Calculated properties

With DFT (PBEsol), we obtain for the (11-20) surface of NbWSi2C4 in P3m1 (4.7 Å film) a N(E) within ~0.2 eV of EF of 0.263 states/eV per atom.